Hf2CN4 (P-3m1, No. 164) (+2% strain along [0001], no Poisson relaxation) was studied in DFT-HSE06, where its calculated E_g (direct) equals 3.887 eV, its energy relative to the unstrained structure equals 5.010 meV atom⁻¹ and its longitudinal stress in uniaxial tension (+) or compression (−) equals 6.883 GPa.
Within rVV10, LiTcF6 (Fm-3m, No. 225) is found to have an E_form of -2.40 eV/atom.
Within DFT-PBEsol, LaAg5 (F-43m, No. 216) is found to have a direction-averaged ρλ of 26.95 10⁻¹⁶ Ω m², a ν (Hill average) of 0.362, a longitudinal acoustic velocity (polycrystalline average) of 3.762 km s⁻¹, a shear sound speed (polycrystalline) of 1.750 km s⁻¹ and a Debye temperature derived from elastic moduli of 217.3 K.
Within DFT-PBEsol, Sr3MgN (Pm-3m) is found to have an E_form of -0.34 eV/atom.
Rb2LiBi (Cmcm, No. 63) (biaxially strained by +2% in the (001) plane) was studied in DSH, where its calculated band gap equals 1.13 eV.
Within BEEF-vdW, La2Ru4SiGe3N2 (Amm2) is found to have a calculated band gap of 0.00 eV.
Within DFT-r2SCAN, RhTeS2 (C2/m, No. 12) (remark: without LO-TO splitting) is found to have a highest-frequency Γ mode without LO–TO splitting of 360 1/cm.
Within DFT-r2SCAN, WFe2Ni (P4/mmm, No. 123) (at p = 7.5 GPa) (remark: doubtful: two programs disagree under PBEsol) is found to have a DOS within ~0.2 eV of E_F of 0.473 states/eV per atom.
Rb2YSbTe4 (P2/m, No. 10) (in the unit cell of K2YSbTe4) was studied in DFT-PBEsol, where its calculated E_g (direct) equals 1.336 eV.
Within MACE-MPA-0 (machine-learned potential), MnNiIrSn (Pmmm) is found to have a cell volume per atom of 14.9 Å³/atom.
Within MS-PBEl, Cu2HgSnSe3Te (Cm, No. 8) (-1.5% biaxial (010) strain at constant perpendicular cell length) is found to have a DOS within ~0.2 eV of E_F of 0.069 states/eV per atom.
ScAl2N3 (Immm, No. 71) was studied in DFT (LDA) (remark: doubtful: it includes the strain energy of another functional's geometry), where its E_form equals -1.98 eV/atom.
Within DFT-r2SCAN, yttrium sesquiselenide (Y2Se3) (R-3c, No. 167) (in the unit cell of Sc2Se3) is found to have an average nearest-neighbor distance of 2.658 Å and an avg. NN distance at the Y site (6 neighbors) of 2.711 Å.
Within DFT-r2SCAN, Ag2HgSnS2Se2 (Fmm2, No. 42) (biaxially strained by +1.2% in the (001) plane) is found to have an energy relative to the unstrained structure of 0.970 meV atom⁻¹ and a ⟨σ_∥⟩ (tension positive) of 0.484 GPa.
Within DFT-HSE06, ReFeB2 (Amm2, No. 38) (in the unit cell of MnFeB2) is found to have a calculated band gap of 0.00 eV.
AgGaSe2 (P-4m2) was studied in DFT-PBEsol, where its shear modulus (VRH average) equals 18.14 GPa, its E_Hill equals 49.45 GPa, its c11 equals 88.34 GPa, its c12 equals 34.19 GPa, its c13 equals 53.46 GPa and its c33 equals 85.69 GPa.